DFT results

[r2SCAN] Y₅In₂O₂ (Imma): λep⟨(ħω)²⟩ in r²SCAN, including any correction for spin–orbit coupling = 131 meV², α²F-weighted log-average phonon energy from r2SCAN, including any correction for SOC = 12.2 meV
[r2SCAN] NiCu₃ (Pm3̄m): λep⟨(ħω)²⟩ in r²SCAN, including any correction for spin–orbit coupling = 51 meV², logarithmic average phonon frequency ω_log = 18.3 meV